Calculated properties

BLYP predicts that MnZrO3 [R-3] has a net magnetization of 0.00 μB per atom.
r2SCAN-L predicts that CuSiO3 [Pmma] (+1% biaxial strain in the (001) plane) (remark: not the ground state) has a net magnetization of 0.20 μB per atom.
AM05 gives LaFeO3 [Imma] a net magnetization of 0.59 μB per atom. Experiment gives LaFeO3 (orthorhombic perovskite, Pnma) a saturation moment per atom of 0.0088 μB (single crystal, in a saturating field, weak ferromagnetic moment of canted antiferromagnet).
rSCAN gives TiAlGe [P-62m] a net magnetization of 0.19 μB per atom.
rMS-RPBEl gives TaNi [P4/mmm] (at the lattice parameters of TaPd) a net magnetization of 0.06 μB per atom.
HSE12s gives MoW2Co [Ama2] a net magnetization of 0.75 μB per atom.
r2SCAN+rVV10 gives hexagonal Mn3Ge [P63/mmc] (+2.4% biaxial strain in the (0001) plane) a net magnetization of 2.73 μB per atom. Experimentally, unstrained Mn3Ge (D0_22, I4/mmm) has a saturation moment per atom of 0.23 μB (298 K, composition Mn3.4Ge).
r2SCAN gives NiO [P3m1] a net magnetization of 1.00 μB per atom.
r2SCAN+rVV10 gives Mn2RhB2 [Cmmm] a net magnetization of 1.32 μB per atom.
r2SCAN predicts that CsCl-type CoSi [Pm-3m] (-0.75% biaxial strain in the (001) plane) has a net magnetization of 0.46 μB per atom.
r2SCAN gives NaRuF6 [R-3] a net magnetization of 0.38 μB per atom.
r2SCAN gives CeSH [P63/mmc] (at the lattice parameters of CeSeH) a net magnetization of 0.33 μB per atom.
HSE06 predicts that Sc2Co2RuIr [C2/m] has a net magnetization of 0.77 μB per atom.
vdW-DF-cx predicts that TaMo2CrO6 [R3] (remark: doubtful) has a net magnetization of 0.08 μB per atom.
PBEsol predicts that Mn5Si [Cmmm] has a net magnetization of 0.51 μB per atom.
PBEsol gives Ir2CoAl3 [P4/mmm] a net magnetization of 0.05 μB per atom.